DFT results

## tetragonal Cu2O4Si (I-42m)
DFT (PBEsol) results
remark: not the ground state; doubtful
V/N: 11 Å3/atom

## tetragonal InRbTe2 (I4/mcm)
PET-OMat-S (machine-learned potential) results
V/N: 39 Å3/atom

## monoclinic Ge2MoSi2W (Cm), biaxially strained by +1.2% in the (010) plane
DFT (PBEsol) results
V/N: 14 Å3/atom

## rhombohedral Al5In2 (R-3m)
PET-OMAD-S (machine-learned potential) results
V/N: 19 Å3/atom